Computed values

DFT-PBEsol run on rutile germanium oxide, (001) surface, film thickness 8.7 Å finished: CBM depth below vacuum = 6.7 eV